First-principles data

According to ωB97M-V/SMD//B3LYP-D4, the fourth transition state in the aqueous cleavage of the Ti-N bond of Ti(NH2)3-NHTi(NH2)3 (a cluster model of a nitrogen-rich nitride of Ti) by H2O2 (keeping its O-O bond) (3 further explicit waters, etchant at 1 mol/L, a path on which the metal first binds the new group; at this point: Ti-N breaks) has a Ti-N Wiberg bond order (bond to the leaving group) of 0.03, an intrinsic atomic orbital charge on the central Ti of 1.27 e and an intrinsic atomic orbital charge on the leaving N of -0.94 e.
According to ωB97M-V/SMD//B3LYP-D4, the intermediate of H3PO4-mediated Ti-N bond scission in Ti(OH)3-NHTi(OH)3 (cluster model of the surface oxide on Ti nitride) in water (3 further explicit waters, etchant at 1 mol/L, a path on which the metal first binds the new group; at this point: with the bond whole and a new group other than water on the metal) has a Ti-N Wiberg bond order (bond to the leaving group) of 0.61.